Computed values

crystal	symmetry	system	theory	remark	formation energy [eV]
P3 Rb2	Fmmm, #69	V_P^{0} (site 1 of 2), 30-atom host supercell, P-rich regime	DFT (LDA)	doubtful: it includes the strain energy of another functional's geometry	1.35
Al2 Co1	P4/mmm, #123	N_i^{0}, 24-atom host supercell, Al-rich regime	DFT-PBEsol	-	-0.29
Pb3 S4 Sn1	P-1, #2	V_S^{0} (next to 4 Pb and 2 Sn), 32-atom supercell, referenced to the pure elements	DFT-HSE06	doubtful	2.01
C15b MgLaNi4	-	V_La^{0}, 24-atom supercell, referenced to the pure elements	PET-OMat-S (machine-learned potential)	-	2.56
Ag3 In2 La1	P63/mmc, #194	V_La^{0}, 36-atom supercell, referenced to the pure elements	r2SCAN+rVV10	doubtful	3.29
K2 Nb1 O6 Ru1	Fm-3m, #225	V_Ru^{0}, 40-atom supercell, referenced to the pure elements	DFT-r2SCAN	-	9.64
Cl6 K1 La1 Na2	R3, #146	V_Cl^{0} (site 2 of 2), 30-atom supercell, referenced to the pure elements	BLYP	doubtful: it includes the strain energy of another functional's geometry	4.21
Ge4 Se1 Sn3 Te6	Cm, #8	V_Ge^{0} (site 1 of 4), 42-atom supercell, referenced to the pure elements	DFT-r2SCAN	doubtful	0.09
CaZr2Pd9	P4/mmm	neutral Pd vacancy (site 3 of 4), 24-atom cell, from the pure elements	optPBE-vdW	doubtful: it includes the strain energy of another functional's geometry	1.87
B2 Bi1 Hf3	P63/mmc, #194	N_i^{0}, 36-atom supercell, referenced to the pure elements	DFT-PBEsol	-	-0.98
Hg1 S4 Zn3	R3m, #160	V_Hg^{0} (site 2 of 2), 48-atom supercell, referenced to the pure elements	MACE-MPA-0 (machine-learned potential)	-	1.43
Ir3 Ni1 Si2	P-4m2, #115	V_Ir^{0} (site 3 of 3), 24-atom supercell, referenced to the pure elements	DFT (LDA)	doubtful: it includes the strain energy of another functional's geometry	2.14